Relaxed structures from a DFT study of the gas-phase abstraction Al(N(CH3)2)3 + Br → Al(CH3NCH2)(N(CH3)2)2 + HBr

They can include metastable forms and fragments. Learned potentials proposed many of the starting structures.

The reactants' complex (1 Al, 1 Br, 6 C, 18 H and 3 N atoms, doublet), relaxed in ωB97X-D3(BJ):
29
pbc="F F F"
Al -0.2 0.416 0.848
C -2.754 -0.814 0.812
H -3.178 -1.691 0.282
H -3.325 -0.699 1.757
H -2.963 0.076 0.195
N -1.332 -0.959 1.034
C -1.011 -2.107 1.855
H -1.486 -2.064 2.857
H 0.079 -2.179 2.015
H -1.339 -3.055 1.381
C 2.662 0.71 0.354
H 2.891 1.114 -0.653
H 2.501 1.549 1.044
H 3.553 0.146 0.687
N 1.503 -0.149 0.327
C 1.652 -1.29 -0.546
H 0.737 -1.898 -0.537
H 2.5 -1.919 -0.216
H 1.863 -0.981 -1.589
C 0.207 2.536 -1.114
H -0.482 3.149 -1.725
H 0.436 3.084 -0.191
H 1.141 2.415 -1.701
N -0.392 1.26 -0.806
C -0.741 0.49 -1.977
H -1.479 1.038 -2.593
H 0.142 0.3 -2.62
H -1.176 -0.475 -1.682
Br -0.009 2.001 2.503
